ωB97M-V//ωB97X-D3(BJ) gives the gas-phase ligand exchange Ti(CH3)2Cp2 + AlCl3 → Ti(CH3)2CpCl + AlCpCl2 (remark: not checked against measurements; a lower saddle may exist) a relative enthalpy ΔH of the singlet TS in step 2 of 2 at 298 K (separated reactants as zero) of 18.5 kJ/mol.
ωB97M-V//ωB97X-D3(BJ) gives the gas-phase ligand exchange Mo((CH3)3CN)2(N(CH3)2)2 + BH3 → MoH((CH3)3CN)2(N(CH3)2) + BH2N(CH3)2 (remark: not checked against measurements) a relative enthalpy ΔH of the singlet TS in step 2 of 2 at 298 K (separated reactants as zero) of -112.5 kJ/mol.
PBE0-D3(BJ)//ωB97X-D3(BJ) gives the gas-phase formation of In(C2H5)3 and Zn(C2H5)F from In(C2H5)2F and Zn(C2H5)2 via ligand exchange (remark: not checked against measurements; the saddle lies below the separated products; part of the path wasn't followed, so the barrier may be higher) an enthalpy of activation at 298 K measured from the separated reactants along the singlet path of -52.4 kJ/mol.
PBE0-D3(BJ)//ωB97X-D3(BJ) predicts that the gas-phase ligand exchange HfI4 + BCl3 → HfClI3 + BCl2I (remark: not checked against measurements) has a relative enthalpy ΔH of the singlet TS in step 1 of 2 at 298 K (separated reactants as zero) of 9.1 kJ/mol.
PW6B95-D3(BJ)//ωB97X-D3(BJ) gives the gas-phase ligand exchange MoO2Cl2 + In(CH3)3 → MoO2(CH3)Cl + In(CH3)2Cl (remark: not checked against measurements; DFT didn't confirm the whole path; part of the path wasn't followed, so the barrier may be higher) an enthalpy of activation at 298 K measured from the separated reactants along the singlet path of -9.3 kJ/mol.
ωB97M-V//ωB97X-D3(BJ) predicts that the gas-phase formation of Ti(CH3)2Br2 and Al(CH3)2Br from Ti(CH3)Br3 and Al(CH3)3 via ligand exchange (remark: not checked against measurements; a lower saddle may exist) has a relative enthalpy ΔH of the singlet TS in step 1 of 2 at 298 K (separated reactants as zero) of -12.3 kJ/mol.
r²SCAN-D4//ωB97X-D3(BJ) gives the gas-phase oxidative addition RuCl2(CO)2 + CH4 → RuH(CH3)Cl2(CO)2 (remark: the same calculation in ωB97M-V missed its lab check on activation energies; a lower saddle may exist) a relative enthalpy ΔH of the singlet TS in step 1 of 2 at 298 K (separated reactants as zero) of 17.0 kJ/mol.
r²SCAN-D4//ωB97X-D3(BJ) predicts that the gas-phase formation of W(C2H5)(CH3)5 and Zn(C2H5)(CH3) from W(CH3)6 and Zn(C2H5)2 via ligand exchange (remark: not checked against measurements) has a relative enthalpy ΔH of the singlet TS in step 2 of 2 at 298 K (separated reactants as zero) of 8.7 kJ/mol.
PBE0-D3(BJ)//ωB97X-D3(BJ) predicts that gas-phase SiH4 activation by Rh(CH2CHCH2)(CO)2 through oxidative addition to yield RhH(CH2CHCH2)(SiH3)(CO)2 (remark: the same calculation in ωB97M-V missed its lab check on activation energies; a lower saddle may exist; part of the path wasn't followed, so the barrier may be higher) has an enthalpy of activation at 298 K measured from the separated reactants along the singlet path of 1.4 kJ/mol.
r²SCAN-D4//ωB97X-D3(BJ) gives the gas-phase ligand exchange MoCp2Cl2 + AlH3 → MoHCpCl2 + AlH2Cp (remark: not checked against measurements) a relative enthalpy ΔH of the singlet TS in step 1 of 2 at 298 K (separated reactants as zero) of 58.4 kJ/mol.
ωB97M-V//ωB97X-D3(BJ) gives the gas-phase oxidative addition Ir(EtCp)(CO) + SiH2Cl2 → IrH(SiHCl2)(EtCp)(CO) (remark: this method missed its lab check on activation energies; part of the path wasn't followed, so the barrier may be higher; a lower saddle may exist; strong spin-orbit coupling is left out) a ΔH‡ (298 K, triplet path, relative to separated reactants) of -12.3 kJ/mol.
PBE0-D3(BJ)//ωB97X-D3(BJ) gives gas-phase N2H4 activation by CuI through oxidative addition to yield Cu(NH2)2I (remark: the same calculation in ωB97M-V missed its lab check on activation energies; spin-contaminated; part of the path wasn't followed, so the barrier may be higher) an enthalpy of activation at 298 K measured from the separated reactants along the singlet path of 11.3 kJ/mol.
PBE0-D3(BJ)//ωB97X-D3(BJ) gives the gas-phase addition reaction of CrO2Cl2 with BCl3 giving CrO(BCl2O)Cl3 (remark: not checked against measurements; part of the path wasn't followed, so the barrier may be higher) a relative enthalpy ΔH of the singlet TS in step 1 of 2 at 298 K (separated reactants as zero) of 48.4 kJ/mol.
PW6B95-D3(BJ)//ωB97X-D3(BJ) predicts that the gas-phase ligand exchange Co(acac)2 + SiH2I2 → Co(acac)I + SiH2IOC(CH3)(CHC(CH3)(O)) (acac: acetylacetonate) (remark: not checked against measurements) has an enthalpy of TS 2 of 2 at 298 K relative to the separated reactants, quartet surface of 3.6 kJ/mol.
ωB97M-V//ωB97X-D3(BJ) predicts that the oxygen-transfer redox reaction RhCl(PF3)2(g) + N2O(g) → RhOCl(PF3)2(g) + N2(g) (remark: this method missed its lab check on activation energies; a lower saddle may exist; part of the path wasn't followed, so the barrier may be higher; a far lower saddle may exist) has a ΔH‡ (298 K, triplet path, relative to separated reactants) of 162.9 kJ/mol.
r²SCAN-D4//ωB97X-D3(BJ) predicts that the protolytic elimination of HF from RhF6 + HCl to form RhClF5 in the gas phase (remark: the same calculation in ωB97M-V missed its lab check on activation energies; DFT didn't confirm the whole path) has an enthalpy of TS 2 of 2 at 298 K relative to the separated reactants, quartet surface of 57.2 kJ/mol.
CCSD(T)//ωB97X-D3(BJ) gives the gas-phase oxidative addition CuCp + SiH4 → CuH(SiH3)Cp (remark: the same calculation in ωB97M-V missed its lab check on activation energies; a large T1 diagnostic; part of the path wasn't followed, so the barrier may be higher; its basis overbinds saddles with such heavy atoms, so the barrier is probably too low) a ΔH‡ (298 K, triplet path, relative to separated reactants) of 209.2 kJ/mol.
PW6B95-D3(BJ)//ωB97X-D3(BJ) gives the gas-phase reaction Ru(cyclo[CHCHCHCHN])(EtCp) + Si(CH3)(OSiH3)3 → Ru(cyclo[CHCHCHCHN])(CH3) + Si(OSiH3)3(cyclo[C(CH2CH3)CHCHCHCH]) (second reactant: a molecular model of a methyl; surface modeled: a low-k organosilicate) (remark: not checked against measurements) a relative enthalpy ΔH of the singlet TS in step 1 of 2 at 298 K (separated reactants as zero) of 240.6 kJ/mol.